r²SCAN predicts that WAgGa (P4/nmm) has a c-axis resistivity–mean free path product of 35.98 10⁻¹⁶ Ω m².
r2SCAN+rVV10 predicts that PdAlO$_{2}$ (R-3m) has a c-axis resistivity–mean free path product of 334.2 10⁻¹⁶ Ω m².
r²SCAN predicts that ScHfSb (P4/nmm) has a c-axis resistivity–mean free path product of 37.89 10⁻¹⁶ Ω m².
GGA-PBEsol predicts that Zr$_{3}$AuZn$_{2}$ (P4/mmm) has a c-axis resistivity–mean free path product of 19.65 10⁻¹⁶ Ω m².
r²SCAN predicts that TaPdGe (P-6m2) has a c-axis resistivity–mean free path product of 10.12 10⁻¹⁶ Ω m².
r²SCAN predicts that Ag$_{2}$As (P4/nmm) has a c-axis resistivity–mean free path product of 15.93 10⁻¹⁶ Ω m².
r²SCAN gives CaPd$_{3}$Ge (P4mm) a c-axis resistivity–mean free path product of 16.75 10⁻¹⁶ Ω m².
r²SCAN gives TiRu$_{2}$Al$_{3}$ (P4/mmm) (in the unit cell of TiCo$_{2}$Al$_{3}$) a c-axis resistivity–mean free path product of 12.41 10⁻¹⁶ Ω m².